Simulation summary

crystal	space group	method	result
Y2Ga2AlInN6	P1	MACE-MPA-0+D3(BJ) (machine-learned potential)	Voigt–Reuss–Hill shear modulus 52.16 GPa; Young's modulus (Voigt–Reuss–Hill average) 139.8 GPa; frequency of the highest optical mode at Γ in the computed cell 683.7 cm^-1; mixing energy relative to YGaAlN3 and YGaInN3 in the Cm structure -6.864 meV atom⁻¹
yttrium orthoaluminate (YAlO3)	R32	DFT (PBEsol)	Voigt–Reuss–Hill shear modulus 78.44 GPa; Young's modulus (Voigt–Reuss–Hill average) 205.8 GPa; second-order elastic constant C11 323.7 GPa; second-order elastic constant C12 154.6 GPa
NiZnGaBi	P3m1	SevenNet-l3i5 (machine-learned potential)	Voigt–Reuss–Hill shear modulus 13.07 GPa; Young's modulus (Voigt–Reuss–Hill average) 36.47 GPa; second-order elastic constant C11 77.62 GPa; second-order elastic constant C12 47.04 GPa; second-order elastic constant C13 49.76 GPa; second-order elastic constant C33 74.66 GPa
SrPb2F6	P-3m1	DFT (PBEsol)	Voigt–Reuss–Hill shear modulus 26.85 GPa; Young's modulus (Voigt–Reuss–Hill average) 71.96 GPa; second-order elastic constant C11 109.3 GPa; second-order elastic constant C12 56.34 GPa; second-order elastic constant C13 58.61 GPa; second-order elastic constant C33 108.4 GPa
Fe2CoPd	P4/mmm	EAM (force field)	Voigt–Reuss–Hill shear modulus 39.50 GPa; Young's modulus (Voigt–Reuss–Hill average) 109.4 GPa; second-order elastic constant C11 224.1 GPa; second-order elastic constant C12 126.7 GPa; second-order elastic constant C13 158.8 GPa; second-order elastic constant C33 153.8 GPa
Ge2SiN4	Cc	DFT (PBE)	Voigt–Reuss–Hill shear modulus 113.5 GPa; Young's modulus (Voigt–Reuss–Hill average) 287.5 GPa
AlInGa2Zn2O8	Pm	MACE-MPA-0 (machine-learned potential)	Voigt–Reuss–Hill shear modulus 59.07 GPa; Young's modulus (Voigt–Reuss–Hill average) 157.8 GPa; frequency of the highest optical mode at Γ in the computed cell 663.5 cm^-1; mixing energy relative to InGaZnO4 and AlGaZnO4 in the R3m structure -3.345 meV atom⁻¹
MgZnCdHgSe4	Pm	MACE-MPA-0 (machine-learned potential)	Voigt–Reuss–Hill shear modulus 16.07 GPa; Young's modulus (Voigt–Reuss–Hill average) 42.95 GPa; frequency of the highest optical mode at Γ in the computed cell 266.0 cm^-1; mixing energy relative to MgCd2HgSe4 and MgZn2HgSe4 in the Pmm2 structure 2.764 meV atom⁻¹; ν_VRH 0.336; v_L (polycrystal) 3.489 km s⁻¹